Calculated properties

We ran r²SCAN+rVV10+SOC on the (101) face of Pt-Au-Cu compound PtAu₄Cu₅ (P4/mmm, No. 123) (11.0 Å film) (remark: doubtful: it includes the strain energy of another functional's geometry) and found that its surface energy is 1.9 J/m2.

We ran rev-vdW-DF2 on the Sc₂SbSe (112̄0) surface (P6̄m2, No. 187) (9.8 Å film) (remark: doubtful: it includes the strain energy of another functional's geometry) and found that its surface energy is 1.1 J/m2.

When the zirconium monogermanide (110) surface (Pnma, No. 62) (6.8 Å film) is calculated with PET-OMat-S (machine-learned potential), the surface energy is 1.4 J/m2.

When the (11-20) surface of GaBN2 (P3m1) (7.2 Å film) is calculated with DFT-PBEsol, the surface energy is 0.7 J/m2.

We ran EAM (force field) on the (001) face of Cu-Al compound Cu₂Al (Cmcm, No. 63) (6.4 Å film) and found that its surface energy is 1.2 J/m2.

When the (112̄0) face of AgSn₂Sb (silver tin antimonide) (R3̄m, No. 166) (6.3 Å film) is calculated with DFT-PBEsol (remark: doubtful: the cell's symmetry or starting geometry may have kept it from a lower structure), the surface energy is 0.6 J/m2.

We ran BEEF-vdW on the (010) face of La-Co-Zn compound LaCo₂Zn₅ (Immm, No. 71) (7.2 Å film) (remark: doubtful: it includes the strain energy of another functional's geometry) and found that its surface energy is 1.1 J/m2.

When the (010) face of AgZnInSe₃ (silver zinc indium selenide) (Cm, No. 8) (6.2 Å film) is calculated with optB88-vdW (remark: doubtful: it includes the strain energy of another functional's geometry), the surface energy is 0.5 J/m2.

When the Zr₈NO₂ (101̄0) surface (P3̄m1, No. 164) (17.5 Å film) is calculated with SevenNet-0 (machine-learned potential), the surface energy is 1.2 J/m2.

We ran DFT (r2SCAN) on the (110) face of Rh-Zn-Sn compound RhZnSn (F4̄3m, No. 216) (4.3 Å film) and found that its surface energy is 1.1 J/m2.

When the (110) surface of NaLiZnSe2 (C2/m) (7.6 Å film) is calculated with SevenNet-l3i5 (machine-learned potential), the surface energy is 0.5 J/m2.

When the (010) face of Ba₃LaO₄ (barium lanthanum oxide) (C2/m, No. 12) (9.4 Å film) is calculated with DFT-PBEsol, the surface energy is 0.9 J/m2.

We ran MACE-MPA-0 (machine-learned potential) on the (101̄0) face of Pd₆Cu₂Ge (palladium copper germanide) (P6̄2m, No. 189) (6.3 Å film) and found that its surface energy is 1.4 J/m2.

When the (101̄1) face of Co-Pt-Ni compound Co₂PtNi₂ (R3̄m, No. 166) (8.9 Å film) is calculated with r²SCAN+rVV10 (remark: doubtful: it includes the strain energy of another functional's geometry), the surface energy is 2.4 J/m2.

When the (100) surface of TlInSe (C2/m) (5.4 Å film) is calculated with PET-OMat-S (machine-learned potential), the surface energy is 0.1 J/m2.

We ran DFT-PBEsol on the ordered Sr₀.₅Ca₀.₅Si₂ (112̄0) surface (P3̄m1, No. 164) (3.9 Å film) and found that its surface energy is 0.9 J/m2.

We ran hybrid DFT (HSE06) on the (101) face of Ag-Cu compound Ag₇Cu₃ (P4/mmm, No. 123) (8.4 Å film) (remark: doubtful: it includes the strain energy of another functional's geometry) and found that its surface energy is 1.1 J/m2.

We ran MACE-MPA-0 (machine-learned potential) on the (100) face of Nb-V-Pd compound Nb₆VPd (I4/mmm, No. 139) (4.6 Å film) and found that its surface energy is 1.9 J/m2.

When the (11-20) surface of CuPt-ordered Ga2PAs (R3m) (5.9 Å film) is calculated with DFT (LDA), the surface energy is 0.9 J/m2.

When the (001) surface of AuAlS2 (C2/c) (14.6 Å film) is calculated with PET-MAD-S 1.6 (machine-learned potential), the surface energy is 0.4 J/m2.

When the (100) surface of La6AgGa (I4/mmm) (8.0 Å film) is calculated with HSEsol (remark: doubtful: it includes the strain energy of another functional's geometry), the surface energy is 0.8 J/m2.

We ran hybrid DFT (HSE06) on the Zr₂N₂Te (112̄0) surface (P6₃/mmc, No. 194) (3.7 Å film) (remark: doubtful: it includes the strain energy of another functional's geometry) and found that its surface energy is 1.0 J/m2.

When the (110) surface of Nb5Ru (P4/mmm) (6.8 Å film) is calculated with DFT-PBEsol, the surface energy is 2.6 J/m2.

We ran SevenNet-0 (machine-learned potential) on the nickel diantimonide (001) surface (Pa3̄, No. 205) (6.2 Å film) and found that its surface energy is 0.5 J/m2.

When the radium telluride (001) surface (Fm3̄m, No. 225) (10.7 Å film) is calculated with SCAN+rVV10, the surface energy is 0.3 J/m2.

We ran DFT (r2SCAN) on the (010) surface of Ti3AuAl2 (Cmmm) (5.9 Å film) and found that its surface energy is 1.9 J/m2.

When the (111) face of Cr-Rh compound CrRh₃ (Pm3̄m, No. 221) (8.6 Å film) is calculated with DFT (r2SCAN), the surface energy is 2.2 J/m2.

When the (101̄0) face of Ca₃RhIn₃Ge₂ (calcium rhodium indium germanide) (P6̄2m, No. 189) (19.0 Å film) is calculated with DFT (r2SCAN), the surface energy is 1.0 J/m2.

When the (010) face of La₅NiTe₂ (lanthanum nickel telluride) (Pbam, No. 55) (12.5 Å film) is calculated with PET-OMat-S (machine-learned potential), the surface energy is 0.6 J/m2.

When the (10-10) surface of Hf2ZrMo3N6 (P-62m) (4.4 Å film) is calculated with DFT-PBEsol, the surface energy is 2.6 J/m2.

We ran DFT-PBEsol on the (100) face of Co-Ni-Cu compound Co₂Ni₃Cu₂ (I4mm, No. 107) (4.9 Å film) and found that its surface energy is 2.4 J/m2.

When the (110) face of Co-Cu-Al compound CoCuAl₂ (Fm3̄m, No. 225) (4.1 Å film) is calculated with DFT-PBEsol, the surface energy is 1.7 J/m2.